formula	symmetry	case	theory	remark	result
Ga2Mn2Se5	P-3m1, No. 164	-	r2SCAN+rVV10	-	density ρ 5.20 g/cc; signed distance to the hull of all other phases (positive above) 20 meV per atom; E_coh per atom 3.73 eV/atom
CO2Sc3 (130)	Immm, No. 71	-	DFT (r2SCAN)	-	E_surf 1.34 J m⁻²
Be2C3Si2	I-4m2, No. 119	-	DFT (r2SCAN)	-	CB to CB+1 separation ΔE at the CBM k-point 2.52 eV; minimum splitting between the top two valence bands near the VBM 0.00 eV; mh* along the lightest direction 0.48 m0; mh* along the heaviest direction 0.69 m0; splitting between the spin-up and spin-down valence band maxima 0.00 eV; vertical energy spacing from the valence band edge to the next band below 1.00 eV
K4ZnO3	P-1	(010) surface	DFT (r2SCAN)	-	E_vac − E_VBM 2.18 eV
BiGdO16Zr6	I-4m2, No. 119	-	DFT (r2SCAN)	the magnetic order is undecided	maximum magnetic moment on an individual atom 6.86 μ_B; net magnetization 0.29 T; lowest energy among non-FM spin configurations, referenced to FM -1 meV per magnetic atom
Ag3GeTe4	I-42m, No. 121	-	r2SCAN+rVV10	-	modulus of rigidity (G) 10 GPa; Young modulus 27 GPa
Ca3Ag3Mg4F17	Pmc21	ion: Mn2+	r2SCAN+U, scaled to measurement	-	Eem(Mn²⁺) from r²SCAN+U 2.40 eV
BNTi2 (010)	Cmcm, No. 63	-	DFT (r2SCAN)	-	E_surf 1.45 J m⁻²